According to r2SCANh, NaAg7Hf4(PO4)8 (P1) has a calculated bandgap energy of 3.72 eV.

At the evGW0 level, BaSr7Cr8O32 (P1) shows a calculated bandgap energy of 5.82 eV.

At the r2SCAN+rVV10 level, K2NiF4-type Ca2GeO4 (I4/mmm) shows a calculated bandgap energy of 4.09 eV.

At the HSE06 level, Cu2HgSiTe3S (Cm, #8) shows a calculated bandgap energy of 0.78 eV.